First-principles data

An In atom (neighbours O at 2.13, 2.24, 2.25, 2.33 and 2.35 Å; H at 1.85 Å; nearest metal Ga at 3.10 Å; 1.85 Å from the defect) at an O vacancy holding one H (charge +1; as H on metal; the missing O was bonded to 3 In; nearest metals In at 1.9 Å, In at 2.2 Å, In at 2.3 Å, Ga at 2.9 Å and Ga at 3.5 Å) in amorphous InGaZnO4 generated with a cooling rate of 3 K/ps was studied in HSE06 ΔSCF on r2SCAN geometries (remark: not checked against measurements; a learned potential made the glass; without the cell's charged background, about 0.2 eV higher per unit of positive charge), where its core-level In 3d binding-energy shift (relative to its element's mean in the defect-free film) equals 0.27 eV.